Q: What does PET-MAD-S 1.6 (machine-learned potential) give for the (110) surface of W2Mo (Cmme) (6.4 Å film)?
A: The E_surf is 3.64 J/m^2.

Task: estimate the EAM (force field) result for Ta3MoCo2(110) surface (Fmm2, orthorhombic) (d_slab = 6.4 Å).
Answer: E_surf 2.26 J/m^2

Task: estimate the PBEsol result for the (110) surface of rock-salt LiCl (Fm-3m) (8.9 Å film).
Answer: E_surf 0.39 J/m^2

Q: What does PBEsol give for the (11-20) surface of HfSiC2 (P3m1) (8.2 Å film)?
A: The E_surf is 1.61 J/m^2.

Task: estimate the PET-OMat-S (machine-learned potential) result for V3CN2(10-10) surface (P-3m1, trigonal) (d_slab = 5.1 Å).
Answer: E_surf 2.08 J/m^2

Q: What does SevenNet-l3i5 (machine-learned potential) give for the (110) surface of MgSc2Al (Fm-3m) (7.3 Å film)?
A: The E_surf is 0.95 J/m^2.

Q: What does AM05 give for ScTiN2(010) surface (Pmmn, orthorhombic) (d_slab = 6.6 Å) (remark: doubtful: it includes the strain energy of another functional's geometry)?
A: The E_surf is 1.32 J/m^2.

Q: What does RPBE give for the (110) surface of AlN (F-43m) (10.9 Å film)?
A: The E_surf is 2.27 J/m^2.

Task: estimate the PBEsol result for PdAuSn6Bi2(001) surface (P2, monoclinic) (d_slab = 5.9 Å).
Answer: E_surf 0.39 J/m^2

Q: What does PET-MAD-S 1.6 (machine-learned potential) give for TaWGe2Si2(010) surface (Amm2, orthorhombic) (d_slab = 9.3 Å)?
A: The E_surf is 1.85 J/m^2.

Task: estimate the PBE result for L12 LuGa3(111) surface (d_slab = 9.8 Å).
Answer: E_surf 0.92 J/m^2

Task: estimate the PET-OMat-S (machine-learned potential) result for the (11-20) surface of TiNiSi4 (R-3m) (5.5 Å film).
Answer: E_surf 1.45 J/m^2